AlBNP (C2/m, #12), in the unit cell of GaBNP; HSE06; CBM effective mass 0.47 mₑ
Pb3Sb2O8 (C2/m); rev-vdW-DF2; CBM effective mass 0.38 mₑ
Zr2WCr2Mo (C2/m, #12); MACE-MPA-0 (machine-learned potential); volume 16.9 A^3/atom
Cd3Hg2STe4 (R3m); PET-OMat-S (machine-learned potential); volume 34.5 A^3/atom
MgCdCu4P4 (C2/m, #12); PBEsol; mean density of states in a window of roughly ±0.2 eV centred on E_F 0.460 states/eV per atom
C8H6F3NO (P-1, #2), at 4.5 GPa; HSE06+D3(BJ); lowest q = 0 optical phonon frequency ν_opt (minus sign if imaginary) 61.82 cm⁻¹
Ti2NbVSi4 (Pmmm, #47), under biaxial strain of -4.5% in the (010) plane; TPSS; mean density of states in a window of roughly ±0.2 eV centred on E_F 0.442 states/eV per atom
Fe7Co2 (P-3m1, #164), under biaxial strain of +1% in the (0001) plane; PBEsol+DMFT; largest paramagnetic-state d-shell local moment at long times 2.061 Bohr magnetons; highest instantaneous on-site magnetic moment of the d electrons 2.481 Bohr magnetons